Calculated properties

Within r2SCAN, diffusion of the pair of substitutional Al and a vacancy on Ta sites along the (11-21) twin boundary in WC-type TaN (remark: not checked against measurements; not relaxed in its magnetic state) is found to have an E_segr vs the same defect in bulk TaN (<0 = bound) of -2.18 eV.